Simulation summary

When a polar o-phase (Pca21) HfO₂ (001) film with 6 layers of metal ions and vacuum on both sides (polar axis c, with 2 × (OH⁻ added on the positive face and H⁺ added on the negative face) per 26 Å² cell, faces named by its polarization as cut) is calculated with LDA on r2SCAN+rVV10 geometries (remark: not checked against measurements; the film left that phase as it relaxed, and what it became depends on the search), the surface excess energy per unit area relative to the parent crystal and gaseous H₂O at 0 K, averaged over both sides is 0.255 J m-2 and the excess energy over the bulk monoclinic (P21/c) polymorph and free H₂O molecules at 0 K is 118.2 meV per cation.